* amorphous Si0.54La0.4B0.06O1.77: r2SCAN+rVV10 (remark: a learned potential made the glass; this method failed its lab check; its conductivities tend to be low) Allen-Feldman thermal conductivity at 300 K 0.637 W/(m K), thermal diffusivity at 300 K 0.321 mm²/s
* amorphous Zr0.41Hf0.37La0.22O1.89: r2SCAN+rVV10 (remark: a learned potential made the glass; this method failed its lab check; its conductivities tend to be low) Allen-Feldman thermal conductivity at 300 K 0.819 W/(m K), thermal diffusivity at 300 K 0.342 mm²/s
* amorphous Al71Ti29 oxide: r2SCAN+rVV10 (remark: a learned potential made the glass; this method failed its lab check; its conductivities tend to be low) Allen-Feldman thermal conductivity at 300 K 1.41 W/(m K), thermal diffusivity at 300 K 0.551 mm²/s
* amorphous Bi0.49Ti0.31Nb0.2O1.86: r2SCAN+rVV10 (remark: a learned potential made the glass; this method failed its lab check; its conductivities tend to be low) Allen-Feldman thermal conductivity at 300 K 0.675 W/(m K), thermal diffusivity at 300 K 0.300 mm²/s